Task: estimate the DFT (LDA) result for InVGe₂ (R3m, No. 160) (remark: doubtful: it includes the strain energy of another functional's geometry).
Answer: ΔEf 0.28 eV atom⁻¹

Task: estimate the DFT (PBE) result for TiNbSi₄ (Amm2, No. 38) (remark: doubtful: it includes the strain energy of another functional's geometry).
Answer: ΔEf -0.50 eV atom⁻¹

Task: estimate the PET-OMAD-S (machine-learned potential) result for TaNbC2 (P-6).
Answer: ΔEf -0.16 eV atom⁻¹

Q: What does DFT (PBE) give for ordered CdSe₀.₅S₀.₅ (Ima2, No. 46)?
A: The ΔEf is -0.62 eV atom⁻¹.

Task: estimate the rSCAN result for TaW3N4 (Pmm2) (remark: doubtful: it includes the strain energy of another functional's geometry).
Answer: ΔEf -0.52 eV atom⁻¹

In the lab, HfO2 (phase not stated) shows a formation enthalpy of -1147.7 kJ/mol.
Task: estimate the DFT (PBE) result for rutile HfO2 (P42/mnm).
Answer: ΔEf -3.46 eV atom⁻¹

Task: estimate the rVV10 result for W₂MoO₆ (P3m1, No. 156).
Answer: ΔEf -2.02 eV atom⁻¹

Measurements on GeF2 (P212121) find a formation enthalpy of -157.35 kcal/mol (298 K).
Task: estimate the rev-vdW-DF2 result for GeF2 (Pnma).
Answer: ΔEf -2.17 eV atom⁻¹

Q: What does DFT (PBE) give for Zr₂Mo₃Co (P6₃/mmc, No. 194)?
A: The ΔEf is -0.14 eV atom⁻¹.

Task: estimate the LAK result for WBiO₄ (I4₁/a, No. 88) (remark: doubtful: it includes the strain energy of another functional's geometry).
Answer: ΔEf -1.85 eV atom⁻¹

Task: estimate the DFT (LDA) result for LiCuS₂ (Pnnm, No. 58).
Answer: ΔEf -0.66 eV atom⁻¹

Task: estimate the DFT (PBE) result for BaMn₆Ni₃P₅ (P6₃/mmc, No. 194).
Answer: ΔEf -0.54 eV atom⁻¹

Task: estimate the SevenNet-l3i5 (machine-learned potential) result for HfSn₃O₈ (Pmmm, No. 47).
Answer: ΔEf -1.90 eV atom⁻¹

Q: What does DFT (PBEsol) give for AuInSn₂ (P4mm, No. 99)?
A: The ΔEf is -0.07 eV atom⁻¹.

Task: estimate the PET-OMat-S (machine-learned potential) result for Ni3Ag3Sn2 (Pmm2).
Answer: ΔEf 0.04 eV atom⁻¹

Task: estimate the DFT (PBE) result for Ta₃SbO₁₀ (Pmm2, No. 25).
Answer: ΔEf -2.35 eV atom⁻¹

Task: estimate the PET-OMAD-S (machine-learned potential) result for GeBiSbTe4 (I-4m2).
Answer: ΔEf -0.03 eV atom⁻¹

When AgGaS2 (I-42d) is measured, the formation enthalpy is -302.8 kJ/mol (298 K, EMF).
Task: estimate the DFT (LDA) result for AgGaS₂ (P6̄m2, No. 187).
Answer: ΔEf -0.21 eV atom⁻¹

Q: What does optB86b-vdW give for PbVO3 (P4mm) (spins ferromagnetic) (remark: doubtful: it includes the strain energy of another functional's geometry)?
A: The ΔEf is -2.09 eV atom⁻¹.

Q: What does DFT (PBE) give for Hf₂ZrNbO₈ (Pmm2, No. 25) (remark: doubtful: it includes the strain energy of another functional's geometry)?
A: The ΔEf is -3.18 eV atom⁻¹.

Task: estimate the rev-vdW-DF2 result for GeBiSbSe₄ (R3m, No. 160).
Answer: ΔEf -0.28 eV atom⁻¹

Q: What does DFT (PBEsol) give for LuYAl2O6 (P4/mmm) (remark: doubtful: it includes the strain energy of another functional's geometry)?
A: The ΔEf is -3.34 eV atom⁻¹.

Task: estimate the DFT (PBE) result for Ba3TaHf2O9 (P4/mmm).
Answer: ΔEf -3.16 eV atom⁻¹

Q: What does DFT (PBE) give for RuCo (Pm-3m)?
A: The ΔEf is 0.34 eV atom⁻¹.